O7 Tl2 U2 (Imma), nitrogen atom occupying an oxygen lattice site (N_O); r2SCAN, against HSE06's band edges; E_C − E_D 2.02 eV; acceptor ionization energy 1.37 eV; deepest defect level measured from the nearest band edge 1.37 eV